Computed values

At the r²SCAN+rVV10 level, a surface Co atom (bonded to 7 Si, and to S of the adsorbate; 0.4 Å below the adsorbate-free surface's top heavy atom) beside reacted SF4 (split into FS (on Co and Si) and 3 × F (on Si)) on pristine CoSi$_2$(111) terminated by a complete Si–Co–Si triple layer (coverage 0.91 per nm²) (remark: other products may be lower) shows a d$_{min}$(Co–Si) of 2.25 Å, a longest Co–Si bond length of 2.50 Å and an interatomic distance of the Co-S bond (substrate to adsorbate) of 2.18 Å.